Calculated properties

Compound; Symmetry; Theory; Real part of the dielectric function at 633 nm; Imaginary part of the dielectric function at 633 nm
LaCo4Cu; P-6m2; DFT (r2SCAN); -5.3; 22
Sc₄Ni₂In₅; P2/m; DFT (r2SCAN); -2.5; 16
LaPdAl₂Ge; I4mm; DFT (r2SCAN); 3.0; 25
Sc₁₀Ge₃As₃; P6̄2m; DFT (r2SCAN); 5.0; 15
Ho2OsB6; Pbam; DFT (r2SCAN); 14; 14
La4AgZn3; P4/mmm; DFT (r2SCAN); -5.3; 19
Y3Cu4Ga2; C2/m; DFT (r2SCAN); -9.4; 11
Ru₂InP; Pmmn; DFT (r2SCAN); 6.2; 13